| crystal | space group | case | method | remark | result |
|---|---|---|---|---|---|
| 3R-MoSSe | No. 160 | +2% biaxial strain in (0001), no Poisson relaxation | GFN1-xTB (tight binding) | doubtful: it relaxed to a cell whose proportions differ from the given one's by over 8% | electron effective mass 0.85 m_e |
| BFN | No. 123 | (001) in-plane biaxial strain of +2.4% | DFT (PBEsol) | - | magnetic moment 0.41 μB/atom |
| elemental bismuth | No. 229 | - | DFT (PBEsol) | - | density of states within about 0.2 eV of the Fermi level 0.643 states/eV per atom; mean Fermi velocity 13.76 10⁵ m/s |
| thallium gallium selenide | No. 23 | uniaxially strained by +1% along [010] | DFT (PBE) | - | hole mass (harmonic mean over directions) 0.540 m_e; energy relative to the unstrained cell 0.205 meV/atom; uniaxial stress, positive in tension 0.267 GPa |